When WNi<sub>2</sub> (Immm) is calculated with HSE, the density of states within about 0.2 eV of the Fermi energy is 0.389 states/eV per atom and the mean Fermi velocity ⟨v<sub>F</sub>⟩ is 6.321 10⁵ m/s.
When HfSc<sub>3</sub>Co<sub>2</sub> (Fmm2) is calculated with HSE, the density of states within about 0.2 eV of the Fermi energy is 0.705 states/eV per atom.
We ran r²SCAN on CaZnO2 (P4/mmm) and found that its density of states within about 0.2 eV of the Fermi energy is 0.043 states/eV per atom.
When MoSi2-type Au<sub>2</sub>Al (biaxial ε<sub>∥</sub> = +1%, (110) plane) is calculated with LDA, the density of states within about 0.2 eV of the Fermi energy is 0.229 states/eV per atom, the mean Fermi velocity ⟨v<sub>F</sub>⟩ is 11.71 10⁵ m/s, the E<sub>strained</sub> − E<sub>unstrained</sub> is 1.840 meV atom⁻¹ and the average in-plane stress (tensile positive) is 1.693 GPa.
When NbSi (Pnma) is calculated with WC, the density of states within about 0.2 eV of the Fermi energy is 0.563 states/eV per atom.
We ran HSE on SnSi<sub>4</sub>C<sub>2</sub>Ge<sub>3</sub> (Imm2) and found that its density of states within about 0.2 eV of the Fermi energy is 0.094 states/eV per atom.
We ran MGGAC on Sc<sub>3</sub>NiCu<sub>2</sub> (P4/mmm) (keeping the Sc<sub>3</sub>NiZn<sub>2</sub> lattice) and found that its density of states within about 0.2 eV of the Fermi energy is 0.696 states/eV per atom.
When Sc3NiAu2 (P4/mmm) is calculated with optB88-vdW, the density of states within about 0.2 eV of the Fermi energy is 0.809 states/eV per atom.
When Sc<sub>3</sub>CuAl<sub>2</sub> (P4/mmm) is calculated with LDA, the density of states within about 0.2 eV of the Fermi energy is 0.662 states/eV per atom.
We ran GGA-PBEsol on Pt<sub>7</sub>Al (Fm-3m) (remark: doubtful) and found that its density of states within about 0.2 eV of the Fermi energy is 1.079 states/eV per atom.
When Heusler FeCo2Ge (Fm-3m) (+2.4% uniaxial strain along [110]) is calculated with HSE, the density of states within about 0.2 eV of the Fermi energy is 0.119 states/eV per atom, the DOS spin polarization near E<sub>F</sub> is 99.19 %, the maximum spin magnetic moment on a single atom is 3.315 μB, the E<sub>strained</sub> − E<sub>unstrained</sub> is 5.386 meV atom⁻¹ and the tension-positive uniaxial stress is 6.200 GPa.
We ran AM05 on Au<sub>8</sub>Sn (I4/mmm) (remark: doubtful) and found that its density of states within about 0.2 eV of the Fermi energy is 0.295 states/eV per atom.